SrRh<sub>2</sub>Zn, (11-20) thin film, thickness: approx. 11 Å, indexing: ordered cell, substitution: Ir for outermost Rh
functional: DFT-r2SCAN
work function: 3.81 eV

MoVC<sub>2</sub> (#164), (10-10) face, 5.0 Å thin film
functional: DFT-r2SCAN
work function: 4.40 eV

Fe<sub>2</sub>Co<sub>3</sub>Ge (#164), (10-10) face, 10.3 Å thin film
functional: DFT-r2SCAN
work function: 4.09 eV

RhNi<sub>2</sub>Te<sub>6</sub> (#162), (11-20) face, 10.1 Å thin film
functional: optPBE-vdW
work function: 4.94 eV

Pt5Al (C2/m), (100) surface, 22.9 Å film
functional: r2SCAN+SOC
work function: 5.35 eV

V9Ir (C2/m), (110) surface, 7.9 Å film
functional: DFT (LDA)
work function: 3.90 eV

AgAl (P4/nmm), (100) surface, 5.7 Å film
functional: r2SCAN+D3(BJ)+SOC
work function: 4.18 eV

Ca5Ag (C2/m), (100) surface, 12.1 Å film
functional: DFT-PBEsol
work function: 2.93 eV

Ta<sub>4</sub>GeSi, (101) thin film, ~8 Å thick, outermost Ge replaced by Pb
functional: DFT-HSE06
work function: 4.12 eV

PdAu<sub>3</sub>Sn<sub>6</sub> (#14), (001) face, 19.2 Å thin film
functional: DFT-PBEsol
remark: doubtful: the cells may differ in a second way, such as a distortion that only some of them made, so their differences needn't come from the stated change
work function: 4.17 eV

PtSbSe (#156), (11-20) face, 7.8 Å thin film
functional: DFT-r2SCAN
work function: 4.72 eV

Ru<sub>2</sub>CoNi<sub>2</sub>Al<sub>3</sub> (#160), (11-20) face, 4.1 Å thin film
functional: BLYP
work function: 4.12 eV